According to r2SCAN meta-GGA, a neutral O interstitial in TiW2MoAl12 in Pmm2 (32-atom cell, from the pure elements) has an E_f of -1.4 eV.
At the r2SCAN meta-GGA level, a (001) slab of Ag8Cu in P-1, #2 (6.1 Å slab) shows a DOS within ~0.2 eV of E_F of 0.306 states/eV per atom.
According to r2SCAN meta-GGA, the (10-11) surface of V4Cr in R-3m (6.9 Å film) has a calculated E_g of 0.0 eV.
At the r2SCAN meta-GGA level, H substituting for N (site 4 of 4) in Hf3Ti4N7 in R-3m (4.76% H) shows an a-axis lattice constant of 3.091 Å, a unit cell dimension c of 52.83 Å, an average distance from the impurity site to the 6 nearest atoms of 2.250 Å and a change in cell volume per atom of -0.259 %.
According to r2SCAN meta-GGA, LaRh3Ga2 in P6/mmm, #191 has an a-axis lattice constant of 5.640 Å and a unit cell dimension c of 3.807 Å.
According to HSEsol, substitutional Au on the Zn site in Ca2Zn3Al in P63/mmc, #194 (on 1 of 18 sublattice sites) has a DOS within ~0.4 eV of E_F of 0.324 states/eV per atom.
At the PET-OMAD-S+D3(BJ) (machine-learned potential) level, AgAs2 in P21/c, #14 (remark: without LO-TO splitting) shows a highest phonon wavenumber at q = 0 (without LO–TO splitting) of 262 1/cm.
At the mBEEF level, a (110) slab of V3Ru in Fm-3m, #225 (8.4 Å slab) shows a workfunction of 4.7 eV.